DFT results

| Crystal | Symmetry | System | Theory | Remark | Result |
|---|---|---|---|---|---|
| TaNiSi | R-3m | (11-20) surface, 7.7 Å film | HSE12s | doubtful: it includes the strain energy of another functional's geometry | surface energy 2.25 J/m² |
| NbTa₂NiAl₈ | Fmmm | - | PBEsol | - | formation energy -0.22 eV per atom |
| ordered Mg₀.₂₅Cd₀.₇₅Se | P4̄3m | P substituting for Se, substituted fraction x = 1/16 | vdW-DF-cx | - | calculated widest gap near the Fermi level 1.038 eV; calculated gap between filled and empty levels 0.000 eV |
| Sr₂Rh₄GeSb₃ | P4̄m2 | neutral antisite Rh on the Sb sublattice (4-fold site), pure-element reservoirs, 30-atom supercell | r²SCAN | - | formation energy 1.18 eV |
| Sc₂BiSbO₈ | Cmmm | (010)-oriented surface, thickness t = 10.4 Å | HSE06 | - | calculated smallest direct gap 2.066 eV |
| ZnV₂O₆ | Amm2 | (110)-oriented surface, thickness t = 3.7 Å | PBEsol | - | surface energy 0.31 J/m² |
| Rh₂CuAl₃ | P4/mmm | - | vdW-DF-cx | - | density of states within about 0.2 eV of the Fermi level 0.232 states/eV per atom |
| PtPd₉Au₂ | P4/mmm | - | PBEsol | - | density of states within about 0.4 eV of the Fermi level 1.485 states/eV per atom |
| Mg₂WPd₉ | P4/mmm | Sn substituting for Mg, substituted fraction x = 1/8 | HSE06 | - | density of states within about 0.4 eV of the Fermi level 0.327 states/eV per atom |
| Cs₂MnBr₆ | - | (111)-oriented film, slab thickness of about 12 Å, indexed in the ordered cell, Cs atoms nearest the surface replaced with Rb | r²SCAN | - | electron affinity 5.61 eV |
| ordered Ba₀.₂₅Ca₀.₇₅Se | P4/mmm | neutral Ca vacancy (site 2 of 2), 32-atom simulation cell | r²SCAN | doubtful: the moment doesn't fit the electron count, so bands are partly filled on this k-mesh | net spin moment of the cell 1.482 μB; largest spin moment on one atom 0.270 μB |
| VMo₃Ga₂C₂ | P3m1 | - | PET-MAD-S 1.6 (machine-learned potential) | - | elastic constant C44 109.5 GPa; Poisson's ratio (Hill average) 0.288; longitudinal speed of sound in a polycrystal 5.932 km/s; transverse speed of sound in a polycrystal 3.237 km/s; elastic Debye temperature 458.2 K |
| ScZrRuGa | P4mm | neutral antisite Zr on the Ga sublattice, pure-element reservoirs, 32-atom supercell | SevenNet-0 (machine-learned potential) | - | formation energy 1.42 eV |
| ordered AlTe₀.₂₅S₀.₇₅ | Pm3̄m | - | r²SCAN-L | doubtful: the cell and its end members may not have kept one structure | energy of mixing from AlTe and AlS in the Fm-3m structure 83.27 meV/atom |
| pyrochlore In₂Ir₂O₇ | - | - | r²SCAN | - | formation energy -1.30 eV per atom |
| Co₅B₂Si | Fmmm | Pt substituting for Co (3-fold site), substituted fraction x = 1/20 | PBEsol+DMFT | - | largest lasting moment of a d shell in the paramagnet 0.415 μB; largest instantaneous moment of a d shell 1.465 μB |
| In2AlAs2Sb | Cm | - | HSE06 | - | calculated widest gap near the Fermi level 0.665 eV; calculated gap between filled and empty levels 0.665 eV |
| GaS | R3̄m | I substituting for S, substituted fraction x = 1/14 | HSE06 | doubtful: it includes the strain energy of another functional's geometry | substitution energy 2.66 eV |
| elpasolite-type K₂LiFeF₆ | - | O substituting for F, substituted fraction x = 1/24 | PBEsol+U | - | net spin moment of the cell 19 μB; largest spin moment on one atom 4.268 μB |
| MgPd₂Cu | Fm3̄m | - | PBEsol | without LO-TO splitting | highest zone-center phonon frequency 295 cm⁻¹ |
| Al2BAs3 | Imm2 | - | LAK | doubtful: it includes the strain energy of another functional's geometry | formation energy -0.27 eV per atom |
| Ti₅Ru₄Zn | P4/mmm | - | WC | - | density of states within about 0.4 eV of the Fermi level 0.378 states/eV per atom |
| LaRh₆Ge₄ | P6̄m2 | Si substituting for Ge (9-fold site), 8.33% Si substitution | GAM | - | density of states within about 0.4 eV of the Fermi level 0.425 states/eV per atom |
| Nb2PdAl3 | P63/mmc | Ti substituting for Nb, 1 in 12 | r²SCAN | - | substitution energy 0.17 eV |